Simulation summary

r2SCAN gives Mg2Pd5Sb [Pbam] an unscreened Drude plasma energy of 3.63 eV, a lowest bare plasma energy over all polarisations of 3.26 eV, a localised surface plasmon Q factor (−ε_1/ε_2) for 633 nm light of 0.38, a solar-weighted absorptance of an optically thick sample of 37 %, a visible light transmittance of a 10 nm film of 24 % and a hyperbolic bandwidth of 0.00 eV.
r2SCAN gives FeTbSi [P4/nmm, tetragonal] an unscreened Drude plasma energy of 2.04 eV, a lowest plasmon energy of 16.06 eV, a solar-weighted absorptance of an optically thick sample of 48 %, a visible light transmittance of a 10 nm film of 35 % and a ⟨ε_2^inter⟩ (800–2500 nm) of 31.
r2SCAN gives RuNi3Sc2 [P6_3/mmc, hexagonal] an unscreened Drude plasma energy of 3.19 eV, a lowest bare plasma energy over all polarisations of 2.84 eV, a lowest plasmon energy of 9.75 eV, a localised surface plasmon Q factor (−ε_1/ε_2) for 633 nm light of 0.07, a solar-weighted absorptance of an optically thick sample of 38 % and a visible light transmittance of a 10 nm film of 18 %.
r2SCAN predicts that Ag2Pd9Sc [P4/mmm, tetragonal] has an unscreened Drude plasma energy of 4.63 eV, a lowest bare plasma energy over all polarisations of 4.39 eV, a lowest plasmon energy of 8.03 eV, a localised surface plasmon Q factor (−ε_1/ε_2) for 633 nm light of 0.46, a solar-weighted absorptance of an optically thick sample of 34 % and a visible light transmittance of a 10 nm film of 25 %.
r2SCAN predicts that AlZr4As [P4/mcc, tetragonal] has an unscreened Drude plasma energy of 3.08 eV, a lowest bare plasma energy over all polarisations of 2.64 eV, a lowest plasmon energy of 17.19 eV, a solar-weighted absorptance of an optically thick sample of 43 %, a visible light transmittance of a 10 nm film of 22 % and a hyperbolic bandwidth of 0.00 eV.
r2SCAN+rVV10 gives K8SrTe6 [I-42m] an unscreened Drude plasma energy of 2.23 eV, a lowest bare plasma energy over all polarisations of 0.34 eV, a lowest plasmon energy of 1.86 eV, an extent of the optically clear region above the plasmon energy of 1.73 eV, a solar-weighted absorptance of an optically thick sample of 74 % and a visible light transmittance of a 10 nm film of 97 %.
r2SCAN+rVV10 predicts that Sb5Se8 [F-43m, cubic] has an unscreened Drude plasma energy of 1.12 eV, a lowest plasmon energy of 15.82 eV, an onset of interband transitions of 0.56 eV, a solar-weighted absorptance of an optically thick sample of 61 %, a visible light transmittance of a 10 nm film of 36 % and a ⟨ε_2^inter⟩ (800–2500 nm) of 6.2.
r2SCAN gives YAu4Ga2Al [R-3m] an unscreened Drude plasma energy of 5.66 eV, a lowest bare plasma energy over all polarisations of 4.96 eV, a lowest plasmon energy of 12.55 eV, a localised surface plasmon Q factor (−ε_1/ε_2) for 633 nm light of 0.55, a solar-weighted absorptance of an optically thick sample of 30 % and a visible light transmittance of a 10 nm film of 22 %.
r2SCAN predicts that AgRuSr2N [P4/mmm, tetragonal] has an unscreened Drude plasma energy of 4.40 eV, a lowest bare plasma energy over all polarisations of 2.34 eV, a lowest plasmon energy of 8.31 eV, a localised surface plasmon Q factor (−ε_1/ε_2) for 633 nm light of 0.29, a solar-weighted absorptance of an optically thick sample of 42 % and a visible light transmittance of a 10 nm film of 40 %.
r2SCAN gives Ni8As [I4/mmm] an unscreened Drude plasma energy of 4.46 eV, a lowest plasmon energy of 17.15 eV, a localised surface plasmon Q factor (−ε_1/ε_2) for 633 nm light of 0.56, a solar-weighted absorptance of an optically thick sample of 30 %, a visible light transmittance of a 10 nm film of 21 % and a hyperbolic bandwidth of 0.00 eV.
r2SCAN predicts that Zn2NbHf3 [P4/mmm, tetragonal] has an unscreened Drude plasma energy of 4.41 eV, a lowest bare plasma energy over all polarisations of 2.35 eV, a lowest plasmon energy of 16.80 eV, a solar-weighted absorptance of an optically thick sample of 44 %, a visible light transmittance of a 10 nm film of 23 % and a hyperbolic bandwidth of 0.00 eV.
r2SCAN gives Al2AgSc3 [P4/mmm, tetragonal] an unscreened Drude plasma energy of 3.34 eV, a lowest bare plasma energy over all polarisations of 3.29 eV, a lowest plasmon energy of 13.24 eV, a localised surface plasmon Q factor (−ε_1/ε_2) for 633 nm light of 0.07, a solar-weighted absorptance of an optically thick sample of 43 % and a visible light transmittance of a 10 nm film of 23 %.
r2SCAN gives TiVMn2 [P4/mmm] an unscreened Drude plasma energy of 4.75 eV, a lowest bare plasma energy over all polarisations of 4.60 eV, a lowest plasmon energy of 9.86 eV, a solar-weighted absorptance of an optically thick sample of 44 %, a visible light transmittance of a 10 nm film of 26 % and a hyperbolic bandwidth of 0.00 eV.
r2SCAN gives Sc2PdAl [Fm-3m] an unscreened Drude plasma energy of 4.99 eV, a lowest plasmon energy of 12.87 eV, a solar-weighted absorptance of an optically thick sample of 48 %, a visible light transmittance of a 10 nm film of 43 % and a ⟨ε_2^inter⟩ (800–2500 nm) of 9.4.
r2SCAN predicts that InTi2 [I4/mmm, tetragonal] has an unscreened Drude plasma energy of 3.45 eV, a lowest plasmon energy of 14.61 eV, a solar-weighted absorptance of an optically thick sample of 47 %, a visible light transmittance of a 10 nm film of 25 % and a ⟨ε_2^inter⟩ (800–2500 nm) of 26.
r2SCAN predicts that Rh2Zr2Ge [C2/c, monoclinic] has an unscreened Drude plasma energy of 2.59 eV, a lowest bare plasma energy over all polarisations of 2.20 eV, a lowest plasmon energy of 16.52 eV, a solar-weighted absorptance of an optically thick sample of 42 %, a visible light transmittance of a 10 nm film of 22 % and a hyperbolic bandwidth of 0.00 eV.